Relaxed structures from a DFT study of a Si vacancy near the interface of HfO2 on Si(001)

They can include metastable forms and reference structures, such as a clean host or a free molecule. Learned potentials proposed many of the starting structures, and made any amorphous part.

A periodic cell (H4Hf39O90Si103, charge -1, net moment 1 μB), relaxed in r2SCAN:
236
Lattice="10.8885 0 0 0 10.8885 0 -0.3885 -0.5417 31.6355" pbc="T T T"
O 6.532 9.667 0.064
O 1.291 4.22 0.354
Si 7.555 8.433 0.427
Si 5.521 -0.002 0.617
Si 2.494 3.114 0.57
Si 5.973 4.958 0.74
Si 0.04 5.233 0.675
Si 2.33 8.427 0.718
Si 7.578 3.155 0.816
Si 1.375 1.295 1.683
Si 4.088 4.137 1.947
Si 3.998 9.565 1.904
Si 9.413 4.037 1.98
Si 6.788 6.79 1.987
Si 1.122 6.894 1.967
Si 6.774 1.336 2.054
Si 10.804 2.544 3.15
Si 8.241 10.635 3.078
Si 2.674 0.07 3.249
Si 2.62 5.497 3.239
Si 5.342 8.164 3.256
Si 10.677 8.282 3.32
Si 5.341 2.702 3.355
Si 8.185 5.49 3.366
Si 9.437 1.206 4.528
Si 1.269 4.01 4.51
Si 6.735 4.097 4.638
Si 3.979 6.804 4.626
Si 6.769 9.519 4.557
Si 1.281 9.56 4.592
Si 3.99 1.356 4.691
Si 9.494 6.85 4.721
Si 8.107 2.649 5.903
Si -0.042 5.383 5.949
Si 5.392 -0.038 5.954
Si 10.799 -0.024 5.982
Si 2.603 2.725 5.978
Si 5.344 5.438 5.986
Si 2.625 8.175 5.962
Si 8.051 8.167 6
Si 6.731 1.333 7.317
Si 1.248 1.355 7.327
Si 9.45 4.029 7.278
Si 3.976 4.071 7.343
Si 1.286 6.772 7.324
Si 6.7 6.802 7.338
Si 4.007 9.508 7.313
Si 9.429 9.509 7.349
Si 2.627 -0.019 8.642
Si 8.083 5.408 8.625
Si 8.066 -0.025 8.71
Si -0.104 2.704 8.684
Si 5.347 2.687 8.676
Si 2.628 5.427 8.719
Si -0.108 8.12 8.682
Si 5.33 8.143 8.692
Si 3.954 1.324 10.03
Si 9.431 1.354 10.045
Si 6.723 4.079 9.996
Si 9.416 6.745 10.036
Si 1.277 9.502 10.002
Si 1.245 4.051 10.065
Si 3.998 6.784 10.071
Si 6.672 9.497 10.058
Si -0.07 -0.015 11.359
Si 5.281 -0.037 11.407
Si 2.603 2.672 11.416
Si 8.071 2.745 11.369
Si -0.114 5.407 11.43
Si 5.364 5.392 11.398
Si 8.007 8.077 11.381
Si 2.614 8.153 11.388
Si 6.629 1.428 12.649
Si 9.409 9.489 12.603
Si 3.99 4.031 12.746
Si 1.287 6.774 12.745
Si 1.247 1.318 12.812
Si 9.411 4.056 12.814
Si 6.675 6.723 12.827
Si 3.927 9.484 12.811
Si 8.029 0.034 13.819
Si -0.157 8.145 13.981
Si 2.686 5.41 14.107
Si 2.583 -0.039 14.217
Si -0.086 2.715 14.182
Si 5.314 2.69 14.156
Si 8.036 5.359 14.227
Si 5.258 8.074 14.156
Si 6.716 9.587 15.159
Si 9.275 1.31 15.31
Si 9.502 6.761 15.425
Si 1.343 4.089 15.521
Si 1.155 9.414 15.458
Si 3.997 1.299 15.583
Si 6.631 4.015 15.632
Si 3.954 6.718 15.653
Si 8.127 8.322 16.443
Si 10.34 10.583 16.569
Si 0.363 5.857 16.73
Si 2.013 7.606 16.678
Si 5.583 -0.028 16.758
Si 7.717 2.279 16.802
Si 2.927 2.954 16.896
Si 5.16 5.191 17.115
O 9.191 9.467 17.204
O 6.674 1.089 17.335
O 6.979 7.618 17.312
O 4.044 4.007 17.578
O 10.568 0.423 18.026
H 8.419 2.815 17.994
O 5.021 9.871 17.957
H 2.188 8.03 18.084
O -0.012 5.404 18.232
O 2.337 2.322 18.281
O 5.732 5.748 18.545
Hf 5.97 7.98 19.023
Hf 9.2 10.232 19.31
O 7.7 8.967 19.378
Hf 0.972 1.399 19.455
O 1.665 10.296 19.521
O 3.909 7.885 19.57
Hf 3.672 9.997 19.697
O 10.542 2.833 19.765
O 8.541 6.133 19.816
O 8.046 0.897 19.885
O 4.313 1.06 19.898
O 5.953 3.011 20.027
Hf 10.078 4.851 19.962
Hf 3.914 3.166 20.201
O 10.097 8.737 20.282
O 2.458 4.554 20.467
Hf 6.807 4.947 20.454
O 5.481 9.736 20.623
O 8.475 3.766 20.668
O 10.462 0.374 20.761
Hf 6.21 0.906 20.776
O 6.498 7.122 20.751
O 2.064 1.967 21.055
O 4.79 5.058 21.051
Hf 3.328 6.627 21.137
Hf 8.362 7.855 21.166
Hf 9.177 1.995 21.385
O 0.321 5.29 21.516
Hf 0.849 9.575 21.451
O 1.509 7.639 21.563
O 2.946 10.053 21.614
O 7.648 9.86 21.846
O 7.272 1.928 22.205
O 4.031 2.863 22.224
Hf 1.628 3.816 22.262
O 4.399 7.679 22.338
O 9.103 6.34 22.388
O -0.254 2.844 22.529
O 6.863 4.899 22.509
O 5.198 0.453 22.648
Hf 3.147 0.847 22.753
O 10.19 8.734 22.831
Hf 5.693 9.121 22.762
O 3.005 5.433 22.913
Hf 0.128 6.768 22.983
O 1.079 -0.198 23.183
Hf 4.967 4.517 23.226
O 7.404 7.96 23.245
O 9.234 0.764 23.34
O 2.015 2.281 23.663
Hf 8.625 9.767 23.701
O 0.827 5.041 24.03
Hf 7.796 6.005 23.997
Hf 0.187 1.488 24.056
Hf 6.722 1.467 24.111
O 1.602 7.732 24.331
O 5.864 3.209 24.449
O 6.714 10.345 24.357
O 3.237 -0.222 24.524
O 5.675 6.007 24.485
O 9.883 6.647 24.814
O 4.944 8.63 24.772
Hf 2.581 5.989 24.925
O 3.612 4.243 25.072
O 8.508 4.404 25.168
Hf 1.604 9.558 25.295
O 0.229 2.852 25.521
O 0.581 0.354 25.73
O 5.127 1.279 25.686
O 7.985 1.525 25.717
Hf 10.474 4.781 25.743
O 8.841 9.592 25.689
O 7.594 6.997 25.843
Hf 4.64 10.251 26.002
Hf 5.628 7.26 26.092
Hf 4.376 3.004 26.384
O 1.363 5.639 26.502
O 3.631 6.8 26.48
Hf 9.338 7.734 26.558
O 0.288 8.645 26.721
Hf 7.758 3.313 26.836
O 2.959 9.444 26.785
O 5.908 4.25 26.865
O 6.191 9.211 27.035
Hf 7.959 -0.103 27.255
Hf 0.44 1.785 27.343
O 2.475 2.686 27.308
O 9.734 3.369 27.332
O 9.853 5.962 27.488
O 9.736 0.484 27.907
O 7.066 1.736 27.954
O 4.376 0.289 28.06
Hf 2.257 6.633 28.073
O 6.068 6.776 28.135
O 8.825 8.86 28.201
O 1.329 0.168 28.345
Hf -0.123 9.661 28.614
O 4.699 2.989 28.699
O 7.789 4.345 28.72
O 3.634 5.322 28.738
Hf 5.806 4.912 28.866
O 1.621 8.374 28.935
Hf 10.05 4.587 29.014
Hf 3.001 9.93 29.026
O 6.956 -0.392 29.13
O 0.49 2.929 29.084
Hf 2.471 3.61 29.127
O 1.142 5.326 29.136
Hf 6.408 8.541 29.157
Hf 5.611 1.197 29.263
O 4.479 8.631 29.4
O 7.514 7.446 30.565
O -0.321 9.771 30.593
O 2.801 2.506 30.735
O 2.28 -0.519 30.828
O 5.483 4.838 30.817
O 4.851 0.357 30.926
O 9.794 5.057 30.925
H 7.422 2.252 30.99
H 2.584 7.22 31.184
Si 0.932 9.903 31.624

A periodic cell (H4Hf39O90Si103, charge +2), relaxed in r2SCAN:
236
Lattice="10.8885 0 0 0 10.8885 0 -0.3885 -0.5417 31.6355" pbc="T T T"
O 1.288 4.242 0.267
Si 2.537 3.2 0.556
Si 0.046 5.272 0.603
Si 2.851 8.356 0.578
Si 5.6 10.823 0.62
Si 7.547 3.253 0.718
Si 5.992 5.083 0.704
Si 7.556 9.36 0.703
O 7.732 7.919 1.446
Si 1.436 1.328 1.531
Si 1.236 6.998 1.712
Si 9.416 4.058 1.909
Si 4.104 4.253 1.907
Si 6.64 1.507 1.975
Si 4.197 9.519 2.022
Si 6.794 6.752 2.137
Si 8.102 10.779 2.924
Si 10.811 2.544 3.028
Si 2.676 0.034 3.127
Si 2.623 5.577 3.185
Si 5.267 2.789 3.343
Si 8.154 5.369 3.405
Si 0.066 8.045 3.4
Si 5.37 8.083 3.419
Si 9.423 1.232 4.425
Si 1.257 4.039 4.411
Si 6.793 9.558 4.532
Si 3.941 1.365 4.613
Si 1.294 9.613 4.564
Si 6.694 4.06 4.691
Si 3.92 6.799 4.693
Si 9.455 6.814 4.673
Si 5.369 -0.014 5.9
Si 10.752 -0.003 5.926
Si 8.093 2.615 5.889
Si 2.579 2.748 5.914
Si -0.031 5.373 5.914
Si 5.322 5.435 6.013
Si 2.585 8.18 5.996
Si 8.078 8.211 5.968
Si 9.422 4.038 7.238
Si 6.707 1.322 7.301
Si 1.216 1.384 7.268
Si 3.948 4.06 7.331
Si 1.247 6.772 7.327
Si 6.698 6.836 7.301
Si 3.991 9.547 7.288
Si 9.436 9.523 7.339
Si 2.599 0.014 8.608
Si 8.066 5.427 8.595
Si 8.043 -0.027 8.695
Si 5.331 2.686 8.662
Si 10.764 2.721 8.652
Si 2.61 5.424 8.709
Si 10.763 8.13 8.685
Si 5.316 8.162 8.661
Si 3.932 1.335 10.015
Si 9.407 1.368 10.017
Si 1.22 4.057 10.049
Si 6.705 4.094 9.97
Si 3.986 6.796 10.043
Si 9.391 6.755 10.026
Si 1.269 9.52 9.982
Si 6.651 9.505 10.047
Si -0.089 0 11.335
Si 8.052 2.759 11.349
Si 5.26 -0.027 11.394
Si 2.583 2.683 11.403
Si -0.134 5.417 11.416
Si 5.348 5.403 11.378
Si 7.981 8.083 11.371
Si 2.606 8.167 11.368
Si 6.61 1.441 12.632
Si 9.39 9.502 12.582
Si 3.973 4.042 12.729
Si 1.276 6.784 12.724
Si 1.228 1.327 12.798
Si 9.394 4.064 12.801
Si 6.655 6.73 12.816
Si 3.914 9.492 12.802
Si 8.011 0.045 13.806
Si -0.17 8.158 13.957
Si 5.294 2.699 14.145
Si 2.674 5.42 14.094
Si 5.242 8.082 14.149
Si 2.566 -0.028 14.205
Si -0.101 2.724 14.171
Si 8.018 5.366 14.213
Si 6.699 9.598 15.151
Si 9.258 1.32 15.3
Si 9.49 6.772 15.4
Si 1.14 9.422 15.442
Si 1.333 4.096 15.512
Si 3.981 1.306 15.581
Si 6.616 4.021 15.62
Si 3.939 6.726 15.646
Si 8.122 8.335 16.424
Si 10.329 10.594 16.557
Si 0.351 5.87 16.704
Si 1.998 7.619 16.667
Si 5.571 -0.019 16.76
Si 7.701 2.286 16.793
Si 2.918 2.965 16.9
Si 5.151 5.196 17.106
O 9.177 9.482 17.202
O 6.66 1.096 17.342
O 6.981 7.629 17.308
O 4.04 4.012 17.604
O 10.564 0.43 18.024
H 8.404 2.827 17.983
O 5.016 9.884 17.979
H 2.17 8.046 18.074
O -0.029 5.411 18.208
O 2.35 2.345 18.312
O 5.732 5.757 18.54
Hf 5.962 7.988 18.996
Hf 9.187 10.24 19.294
Hf 0.961 1.396 19.443
O 7.678 8.985 19.387
O 1.655 10.299 19.539
O 3.902 7.901 19.578
Hf 3.661 10.004 19.701
O 10.537 2.838 19.784
O 8.53 6.154 19.813
O 8.036 0.907 19.892
O 4.286 1.071 19.921
Hf 10.065 4.862 19.925
O 5.928 3.02 20.021
Hf 3.885 3.175 20.134
O 10.089 8.748 20.266
Hf 6.786 4.965 20.422
O 2.437 4.559 20.459
O 8.454 3.78 20.636
O 6.479 7.137 20.745
O 5.454 9.766 20.66
O 10.453 0.381 20.78
Hf 6.197 0.941 20.767
O 4.77 5.072 21.036
O 2.039 1.965 21.064
Hf 3.327 6.639 21.121
Hf 8.351 7.86 21.141
Hf 9.164 2.022 21.357
O 0.297 5.281 21.502
Hf 0.823 9.582 21.453
O 1.492 7.649 21.562
O 2.908 10.089 21.644
O 7.633 9.87 21.857
O 7.266 1.96 22.2
O 4.001 2.879 22.197
Hf 1.613 3.808 22.231
O 9.082 6.333 22.385
O 4.373 7.695 22.35
O -0.263 2.823 22.547
O 6.832 4.89 22.499
O 5.205 0.497 22.674
Hf 3.171 0.884 22.734
Hf 5.676 9.136 22.74
O 10.143 8.717 22.797
O 2.994 5.435 22.901
Hf 0.113 6.773 22.939
Hf 4.938 4.499 23.19
O 7.37 7.96 23.244
O 1.016 -0.283 23.299
O 9.185 0.776 23.384
O 1.999 2.262 23.665
Hf 8.604 9.759 23.685
Hf 0.175 1.465 24.035
O 0.813 5.068 24.011
Hf 7.756 6.011 23.953
Hf 6.759 1.461 24.094
O 1.582 7.755 24.354
O 6.709 10.354 24.36
O 5.802 3.166 24.451
O 5.636 5.999 24.482
O 3.246 -0.201 24.558
O 9.878 6.678 24.798
O 4.917 8.646 24.804
Hf 2.574 6.005 24.883
O 3.574 4.241 25.065
O 8.476 4.428 25.161
Hf 1.615 9.595 25.284
O 0.17 2.89 25.462
Hf 10.445 4.835 25.688
O 8.85 9.631 25.707
O 0.682 0.432 25.841
O 5.195 1.265 25.768
O 8.022 1.537 25.763
O 7.582 7.016 25.817
Hf 4.644 10.271 26.029
Hf 5.616 7.256 26.059
Hf 4.379 3.004 26.337
O 1.359 5.597 26.473
O 3.612 6.827 26.471
Hf 9.325 7.749 26.493
O 0.267 8.697 26.747
Hf 7.727 3.35 26.826
O 5.881 4.257 26.841
O 2.916 9.553 26.914
O 6.242 9.262 27.018
Hf 8.009 -0.023 27.249
Hf 0.382 1.941 27.236
O 2.428 2.596 27.303
O 9.729 3.394 27.308
O 9.868 5.996 27.47
O 9.909 0.403 27.946
O 7.068 1.782 27.99
Hf 2.244 6.564 28.027
O 4.364 0.243 28.123
O 6.137 6.766 28.13
O 8.827 8.79 28.243
O 4.688 2.952 28.691
O 7.788 4.375 28.686
O 3.633 5.258 28.673
Hf -0.169 9.522 28.659
Hf 5.784 4.914 28.842
O 1.663 8.309 28.883
Hf 10.054 4.608 28.984
O 6.976 -0.329 29.086
O 0.479 2.907 29.061
Hf 2.471 3.561 29.112
O 1.153 5.284 29.143
Hf 6.562 8.556 29.058
Hf 3.161 9.758 29.093
Hf 5.604 1.18 29.292
O 4.607 8.53 29.47
O 1.385 -0.017 29.632
O 2.862 2.494 30.737
O 10.404 9.541 30.667
O 4.657 0.022 30.81
O 5.51 5.014 30.79
O 7.498 8.452 30.81
H 7.338 2.289 30.893
O 9.765 5.1 30.874
Si 0.848 10.311 31.156
H 3.131 6.88 31.266
O 2.08 9.196 31.328

A periodic cell (H4Hf39O90Si103, charge +1, net moment 1 μB), relaxed in r2SCAN:
236
Lattice="10.8885 0 0 0 10.8885 0 -0.3885 -0.5417 31.6355" pbc="T T T"
Si 1.202 10.359 -0.003
O 1.196 4.154 0.345
Si 5.446 10.45 0.444
Si 2.367 3.006 0.514
Si 7.464 3.083 0.723
Si 10.841 5.173 0.654
Si 2.2 8.328 0.705
Si 5.806 4.91 0.877
Si 1.274 1.208 1.673
Si 6.761 1.067 1.816
Si 9.319 3.941 1.928
Si 3.932 4 1.929
Si 3.898 9.414 1.899
Si 0.965 6.85 1.975
Si 6.752 6.641 2.13
Si 10.733 2.485 3.131
Si 2.618 -0.003 3.214
Si 5.339 2.529 3.232
Si 2.517 5.438 3.241
Si 8.248 10.585 3.221
Si 5.275 8.069 3.279
Si 10.497 8.324 3.299
Si 8.194 5.367 3.409
Si 1.194 3.947 4.503
Si 9.413 1.204 4.592
Si 3.954 1.28 4.639
Si 6.678 3.972 4.584
Si 3.904 6.719 4.629
Si 6.7 9.426 4.576
Si 1.201 9.516 4.564
Si 9.446 6.803 4.73
Si 5.338 -0.091 5.948
Si 8.042 2.605 5.934
Si 2.566 2.659 5.94
Si 5.289 5.334 5.948
Si 2.548 8.111 5.941
Si 10.767 -0.074 6.005
Si 10.813 5.34 5.951
Si 7.993 8.089 6.02
Si 1.227 1.306 7.321
Si 6.68 1.267 7.322
Si 3.927 3.998 7.323
Si 9.401 3.997 7.274
Si 1.244 6.716 7.33
Si 6.636 6.71 7.318
Si 3.945 9.447 7.287
Si 9.383 9.448 7.346
Si 2.595 -0.072 8.643
Si 8.039 5.361 8.633
Si 8.026 -0.082 8.713
Si 5.302 2.631 8.675
Si 10.752 2.663 8.669
Si 2.597 5.367 8.711
Si 5.28 8.078 8.665
Si 10.742 8.068 8.686
Si 3.922 1.271 10.028
Si 9.4 1.308 10.026
Si 6.682 4.026 9.988
Si 9.376 6.7 10.035
Si 6.628 9.435 10.038
Si 1.24 9.455 9.993
Si 1.211 4.002 10.055
Si 3.962 6.729 10.056
Si -0.099 -0.054 11.354
Si 5.256 -0.09 11.408
Si 2.57 2.623 11.416
Si 8.043 2.697 11.362
Si 5.336 5.35 11.393
Si 10.743 5.363 11.428
Si 7.977 8.042 11.385
Si 2.587 8.108 11.377
Si 6.612 1.375 12.639
Si 9.387 9.454 12.6
Si 3.968 3.982 12.726
Si 1.264 6.734 12.724
Si 1.22 1.271 12.809
Si 9.386 4.006 12.801
Si 6.651 6.685 12.814
Si 3.895 9.442 12.801
Si 8.031 0.01 13.851
Si -0.159 8.122 13.982
Si 5.296 2.641 14.149
Si 2.666 5.371 14.087
Si 2.556 -0.086 14.226
Si -0.114 2.666 14.182
Si 8.016 5.324 14.212
Si 5.241 8.046 14.151
Si 6.691 9.566 15.15
Si 9.279 1.273 15.359
Si 9.493 6.724 15.384
Si 1.319 4.053 15.481
Si 1.127 9.39 15.488
Si 3.98 1.255 15.569
Si 6.62 3.976 15.598
Si 3.929 6.687 15.618
Si 8.134 8.297 16.436
Si 0.357 5.83 16.705
Si 2.007 7.576 16.679
Si 10.309 10.532 16.663
Si 5.586 -0.047 16.785
Si 7.711 2.274 16.816
Si 2.9 2.926 16.878
Si 5.14 5.154 17.057
O 6.95 7.521 17.186
O 9.165 9.411 17.207
O 6.653 1.094 17.326
O 4.024 3.981 17.529
H 8.387 2.841 18.006
O 5.058 9.853 17.987
O 10.538 0.342 18.124
H 2.208 7.962 18.092
O -0.003 5.359 18.193
O 2.308 2.329 18.267
O 5.705 5.718 18.478
Hf 5.966 7.904 18.911
O 7.681 8.882 19.27
Hf 0.972 1.376 19.467
Hf 9.138 10.208 19.515
O 3.954 7.934 19.567
O 1.762 10.318 19.585
O 10.553 2.827 19.767
O 8.556 6.093 19.758
Hf 3.755 10.025 19.79
O 8.021 0.991 19.879
O 4.3 1.11 19.872
Hf 10.103 4.838 19.943
O 5.93 3.048 19.981
Hf 3.865 3.221 20.156
O 10.196 8.673 20.285
O 2.435 4.626 20.41
Hf 6.824 4.942 20.416
O 6.475 7.059 20.625
O 8.495 3.777 20.675
O 5.61 9.852 20.732
O 10.523 0.401 20.815
Hf 6.193 1.08 20.765
O 2.068 2.024 21.05
O 4.785 5.071 20.997
Hf 3.316 6.637 21.085
Hf 8.317 7.818 21.073
Hf 9.206 2.014 21.401
O 0.305 5.326 21.513
O 1.561 7.662 21.546
Hf 0.887 9.591 21.48
O 8.289 9.884 21.538
O 3.052 10.048 21.713
O 7.298 1.997 22.21
O 3.996 2.958 22.181
Hf 1.632 3.875 22.254
O 4.432 7.629 22.328
O 9.125 6.452 22.396
O -0.242 2.906 22.546
O 6.879 4.961 22.47
O 5.17 0.607 22.662
Hf 3.145 0.951 22.763
Hf 5.518 9.196 22.782
O 2.967 5.502 22.861
Hf 0.172 6.819 22.969
O 7.315 8.091 23.012
O 10.399 8.804 22.976
Hf 4.953 4.61 23.144
O 1.128 -0.071 23.181
O 9.242 0.86 23.393
Hf 8.694 9.806 23.576
O 2.034 2.394 23.692
O 0.83 5.094 24.05
Hf 7.829 6.064 23.968
Hf 6.803 1.503 24.122
Hf 0.209 1.583 24.09
O 6.815 10.391 24.086
O 1.664 7.797 24.316
O 5.798 3.228 24.372
O 5.722 6.053 24.451
O 3.22 -0.044 24.591
O 4.871 8.814 24.749
O 9.912 6.677 24.804
O 3.647 4.367 24.939
Hf 2.55 6.064 24.933
O 8.47 4.491 25.247
Hf 1.581 9.645 25.257
O 0.285 2.934 25.592
O 8.838 9.692 25.635
O 5.278 1.279 25.713
O 7.611 7.227 25.659
O 0.59 0.442 25.759
O 8.005 1.581 25.777
Hf 10.494 4.864 25.775
Hf 5.63 7.366 25.959
Hf 4.447 3.079 26.134
Hf 4.546 10.36 26.084
O 3.662 6.892 26.427
Hf 9.359 7.836 26.489
O 1.408 5.726 26.558
O 0.277 8.753 26.668
O 2.87 9.565 26.814
Hf 7.783 3.327 26.935
O 5.854 4.137 27.036
O 6.165 9.305 26.985
Hf 7.969 -0.099 27.278
Hf 0.409 1.821 27.384
O 2.804 2.813 27.363
O 9.759 3.435 27.399
O 9.87 6.055 27.485
O 9.751 0.555 27.925
O 6.078 6.779 27.867
O 7.086 1.713 28.047
O 4.369 0.411 28.125
Hf 2.453 6.777 28.128
O 8.849 8.918 28.154
O 1.342 0.25 28.421
Hf -0.108 9.688 28.599
O 7.824 4.384 28.76
O 3.789 5.397 28.798
O 1.578 8.459 28.939
O 0.65 3.057 29.013
Hf 10.231 4.711 28.997
Hf 5.944 5.05 28.981
O 4.248 8.419 29.045
Hf 6.223 8.511 29.004
Hf 2.986 10.045 29.105
O 6.945 -0.479 29.171
Hf 2.649 3.682 29.158
O 1.296 5.437 29.177
Hf 5.663 1.214 29.367
O 5.005 3.149 29.427
O 7.068 6.886 30.124
O 10.477 9.741 30.58
O 4.732 -0.109 30.736
O 2.711 2.396 30.712
H 7.408 2.284 30.9
O 9.778 5.081 30.895
O 2.193 10.306 30.92
O 5.396 5.458 31.157
H 2.457 7.115 31.176
O 5.809 8.498 31.451
Si 6.339 6.895 31.566

A periodic cell (H4Hf39O90Si103, charge -1, net moment 1 μB), relaxed in r2SCAN:
236
Lattice="10.8885 0 0 0 10.8885 0 -0.3885 -0.5417 31.6355" pbc="T T T"
Si 1.221 10.337 0.026
O 1.198 4.097 0.307
Si 2.392 2.981 0.533
Si 5.434 10.457 0.453
Si 7.448 3.1 0.737
Si -0.004 5.154 0.673
Si 2.224 8.296 0.722
Si 5.81 4.928 0.909
Si 1.289 1.19 1.694
Si 6.686 1.127 1.835
Si 9.329 3.938 1.925
Si 3.934 4.011 1.947
Si 3.909 9.4 1.915
Si 1.048 6.782 2.01
Si 6.772 6.653 2.155
Si 10.732 2.475 3.139
Si 8.21 10.64 3.099
Si 2.621 -0.028 3.238
Si 5.303 2.545 3.233
Si 10.545 8.257 3.216
Si 2.56 5.421 3.261
Si 5.303 8.087 3.304
Si 8.217 5.364 3.421
Si 1.205 3.941 4.513
Si 1.196 9.455 4.547
Si 6.735 9.487 4.549
Si 9.367 1.189 4.558
Si 6.683 3.969 4.585
Si 3.93 6.724 4.646
Si 3.953 1.274 4.655
Si 9.503 6.803 4.713
Si 8.06 2.608 5.931
Si 2.568 2.652 5.95
Si 2.566 8.118 5.948
Si 5.35 -0.096 5.951
Si 10.755 -0.09 5.952
Si -0.073 5.331 5.961
Si 5.31 5.338 5.955
Si 8.021 8.106 5.972
Si 1.21 1.288 7.302
Si 6.688 1.275 7.321
Si 3.937 4.001 7.327
Si 9.407 3.996 7.287
Si 1.256 6.716 7.331
Si 6.666 6.734 7.301
Si 3.957 9.452 7.297
Si 9.392 9.452 7.332
Si 2.593 -0.067 8.633
Si 8.052 5.378 8.625
Si 8.038 -0.077 8.701
Si 5.313 2.637 8.674
Si 10.756 2.656 8.664
Si 2.608 5.374 8.711
Si 5.299 8.086 8.66
Si 10.751 8.077 8.675
Si 3.922 1.278 10.023
Si 9.406 1.31 10.032
Si 6.693 4.042 9.987
Si 9.387 6.713 10.035
Si 6.641 9.445 10.039
Si 1.248 9.461 9.996
Si 1.217 4.005 10.051
Si 3.976 6.74 10.059
Si 5.262 -0.076 11.394
Si -0.09 -0.047 11.352
Si 2.58 2.637 11.407
Si 8.053 2.714 11.355
Si -0.133 5.374 11.417
Si 5.347 5.362 11.392
Si 7.985 8.049 11.378
Si 2.598 8.119 11.376
Si 6.612 1.398 12.634
Si 9.389 9.464 12.598
Si 3.969 4.003 12.733
Si 1.269 6.748 12.732
Si 1.229 1.288 12.806
Si 9.394 4.028 12.804
Si 6.657 6.697 12.821
Si 3.911 9.455 12.804
Si 8.021 0.02 13.812
Si -0.165 8.129 13.973
Si 5.302 2.671 14.141
Si 2.675 5.392 14.092
Si 2.573 -0.06 14.212
Si -0.095 2.695 14.172
Si 8.028 5.343 14.216
Si 5.252 8.058 14.151
Si 6.711 9.577 15.154
Si 9.271 1.294 15.306
Si 9.493 6.749 15.415
Si 1.335 4.076 15.507
Si 1.144 9.401 15.459
Si 3.989 1.288 15.575
Si 6.622 4.003 15.615
Si 3.943 6.702 15.639
Si 8.136 8.325 16.437
Si 10.337 10.577 16.581
Si 5.586 -0.023 16.749
Si 0.358 5.846 16.712
Si 2.006 7.59 16.671
Si 7.718 2.279 16.788
Si 2.925 2.954 16.883
Si 5.16 5.189 17.1
O 9.189 9.467 17.212
O 6.673 1.093 17.33
O 6.981 7.612 17.294
O 4.048 4.002 17.582
O 10.564 0.424 18.039
H 8.422 2.82 17.976
O 5.031 9.886 17.959
H 2.184 7.997 18.082
O -0.009 5.401 18.218
O 2.331 2.345 18.276
O 5.732 5.759 18.526
Hf 5.979 8.006 18.991
Hf 9.186 10.262 19.337
O 7.705 8.982 19.351
Hf 0.975 1.42 19.453
O 1.689 10.332 19.532
O 3.928 7.946 19.558
Hf 3.698 10.047 19.709
O 10.553 2.859 19.773
O 8.563 6.156 19.804
O 8.051 0.952 19.89
O 4.312 1.119 19.879
O 5.957 3.056 20.022
Hf 10.1 4.877 19.959
Hf 3.903 3.223 20.148
O 10.113 8.772 20.294
O 2.466 4.61 20.432
Hf 6.831 4.989 20.432
O 5.52 9.815 20.627
O 8.491 3.798 20.656
O 6.512 7.152 20.719
O 10.472 0.409 20.78
Hf 6.212 1.015 20.768
O 2.066 2.018 21.048
O 4.803 5.113 21.022
Hf 3.341 6.692 21.12
Hf 8.373 7.877 21.155
Hf 9.203 2.038 21.395
O 0.346 5.328 21.515
O 1.531 7.691 21.541
Hf 0.866 9.625 21.465
O 2.965 10.104 21.631
O 7.768 9.87 21.801
O 7.305 1.983 22.213
O 4.016 2.945 22.186
Hf 1.662 3.87 22.252
O 4.443 7.728 22.315
O 9.145 6.383 22.39
O -0.233 2.899 22.547
O 6.896 4.947 22.485
O 5.212 0.531 22.63
Hf 3.173 0.918 22.741
Hf 5.735 9.19 22.716
O 2.995 5.523 22.874
O 10.26 8.775 22.86
Hf 0.171 6.808 22.974
O 1.088 -0.122 23.201
Hf 4.971 4.599 23.153
O 7.422 7.988 23.215
O 9.246 0.839 23.396
O 2.046 2.355 23.672
Hf 8.68 9.807 23.69
Hf 7.857 6.029 23.997
Hf 6.829 1.512 24.146
Hf 0.223 1.573 24.09
O 0.852 5.087 24.052
O 1.637 7.801 24.31
O 6.79 10.405 24.255
O 5.826 3.235 24.386
O 3.244 -0.078 24.548
O 5.739 6.032 24.462
O 4.945 8.775 24.714
O 9.931 6.671 24.817
O 3.647 4.355 24.945
Hf 2.574 6.075 24.937
O 8.526 4.448 25.272
Hf 1.614 9.638 25.28
O 0.32 2.921 25.595
O 5.265 1.298 25.701
O 8.835 9.652 25.696
O 0.617 0.436 25.761
O 8.028 1.577 25.795
Hf 10.535 4.848 25.791
O 7.648 7.106 25.775
Hf 5.668 7.356 25.964
Hf 4.615 10.335 26.017
Hf 4.471 3.093 26.159
O 3.694 6.888 26.426
Hf 9.386 7.792 26.544
O 1.446 5.725 26.562
O 0.299 8.747 26.667
O 2.939 9.558 26.789
Hf 7.823 3.319 26.969
O 5.898 4.138 27.045
O 6.182 9.279 27.012
Hf 7.991 -0.12 27.332
Hf 0.448 1.812 27.396
O 2.827 2.803 27.374
O 9.806 3.421 27.424
O 9.925 6.032 27.514
O 9.783 0.547 27.936
O 6.07 6.773 27.903
O 4.413 0.393 28.118
O 7.115 1.697 28.069
Hf 2.515 6.775 28.151
O 8.894 8.905 28.19
O 1.383 0.238 28.412
Hf -0.071 9.679 28.623
O 7.854 4.373 28.781
O 3.833 5.373 28.8
O 1.601 8.45 28.923
O 0.699 3.033 29.03
Hf 10.302 4.692 29.031
Hf 5.978 5.051 29.012
O 4.222 8.363 29.04
Hf 6.202 8.494 29.041
Hf 3.023 10.041 29.114
O 6.969 -0.5 29.188
Hf 2.702 3.657 29.184
O 1.353 5.42 29.189
Hf 5.68 1.199 29.382
O 5.014 3.132 29.413
O 7.08 6.884 30.142
O 10.503 9.726 30.59
O 4.719 -0.165 30.691
O 2.756 2.367 30.731
H 7.373 2.297 30.905
O 9.832 5.088 30.907
O 2.199 10.279 30.911
O 5.406 5.464 31.168
H 2.499 7.134 31.171
O 5.812 8.502 31.441
Si 6.352 6.899 31.594
